According to r2SCAN, La$_{4}$CO$_{3}$ [Cmmm, No. 65] has a shear modulus of 64 GPa and an E of 165 GPa.
According to phonons alone in r²SCAN, at 300 K, Sc$_{5}$ZrN$_{4}$ [C2/m, No. 12] has an electron mean free path λ at 300 K (r2SCAN, with any SOC correction) of 7.7 nm and an intrinsic (phonon-limited) resistivity ρ at 300 K of 35.30 μΩ·cm.
At the r²SCAN+rVV10 level, Cs$_{4}$Sn$_{2}$Te$_{7}$ [C2/c, No. 15] shows a shear modulus of 6 GPa and an E of 16 GPa.
At the r2SCAN level, BaMnBiF [P4/nmm, No. 129] shows a ΔH$_{f}$ of -1.96 eV/atom.
According to Boltzmann equation in r²SCAN+rVV10, with Nb's mass set to 121.8, ilmenite sodium niobate (temperature: 300, grain: 20, mass of: Nb, mass: 121.8) has a mean phonon thermal conductivity κ$_{ph}$ for 20 nm grains at 300 K from the Boltzmann transport equation with r2SCAN force constants and an altered mass for one atomic species of 2.62 W/m·K.
According to HSE06, Be$_{2}$PN$_{3}$ [Cmc2$_{1}$, No. 36] has a lattice thermal conductivity along the most conductive direction at 300 K from the Boltzmann transport equation with HSE06 of 143.78 W/m·K.
According to PBEsol+DMFT at 600 K, cubic perovskite strontium ferrate(IV) [Pm-3m, No. 221] (double counting: following, bands: pbesol, kelvin: 600) has a relative change in ρ at one-tenth of the assumed scattering rate of 5 %, a DMFT power factor in the paramagnetic state at 600 K of 0.0 μW/(cm K²) and a paramagnetic-state electron thermal conductivity at 600 K from dynamical mean-field theory of 3.0 W/m·K.
At the HSE06 level, spinel cadmium cobaltite shows a calculated VBM–CBM gap of 3.74 eV.
At the r²SCAN+rVV10 level, the (130) surface plane of CuHg$_{2}$Te$_{3}$ [Imm2, No. 44] shows a work function φ of 5.23 eV.
At the phonons alone in r²SCAN, at 300 K level, Hf2GaC [P63/mmc] shows an electron λ$_{mfp}$ (300 K, r2SCAN) of 9.8 nm.
According to r²SCAN+rVV10, chalcopyrite zinc germanium phosphide has a largest eigenvalue of κ$_{lat}$ (r2SCAN, phonon BTE, T = 300 K) of 44.03 W/m·K and an isotope effect P = κ$_{pure}$/κ$_{nat}$ − 1 on the lattice thermal conductivity at 300 K in vdW-corrected r2SCAN of 9.52 %.
At the r2SCAN level, the (01-15) surface plane of μ-Ta$_{7}$Fe$_{6}$ shows a γ$_{surf}$ of 2.99 J m-2.